Within r2SCAN, the Co-Ga-Sn compound CoGaSn (space group Pnma, orthorhombic) is found to have a calculated band gap of 0.0 eV.
Within HSE06, double perovskite Sr2ScTaO6 (space group P21/c, monoclinic) is found to have a calculated band gap of 5.1 eV.
Within r²SCAN+rVV10, the (1 0 -2) HgGeS surface (space group P21/m, monoclinic) is found to have a surface energy of 0.3 J/m².
Within diffusion Monte Carlo on cohesion (with LDA's fixed nodes, against r²SCAN), monazite-type CaSeO4 (space group P21/c, monoclinic) is found to have a correction by diffusion Monte Carlo to the cohesive energy of -0.11 eV per atom.
The (100) surface of Hg2ZnS3 (space group Cmc21) was studied in r²SCAN+rVV10, where its ionization potential equals 6.0 eV.
Within HSE06, MnTeO3 (space group Pnma, orthorhombic) is found to have a calculated least direct gap of 4.17 eV, a density of 5.87 g/cm³ and an energy above competing phases of 62 meV/atom.
Ag3BiTe3 (space group R-3) was studied in r2SCAN, where its calculated band gap equals 1.0 eV.
Within r2SCAN, Sc2InS (space group R-3m) is found to have a net moment of 0.0 μB per atom.
Within r²SCAN+U+rVV10, orthorhombic perovskite ScVO3 is found to have a largest atomic moment of 1.50 μB, a magnetisation of 0.00 T and a lead of parallel spins over the best other order of -1 meV per magnetic atom.
Within r2SCAN, 6H-perovskite Ba3CaRu2O9 is found to have a density of 6.01 g/cm³, an energy above competing phases of -73 meV/atom and a cohesive energy of 5.47 eV/atom.
Within r2SCAN, the K-Au-Sn compound KAu4Sn6 (space group Fddd, orthorhombic) is found to have a shear modulus of 24 GPa and a Young's modulus of 65 GPa.
the (0 0 1) In2GeTe surface (space group I-42d, tetragonal) was studied in r2SCAN, where its surface energy equals 0.6 J/m².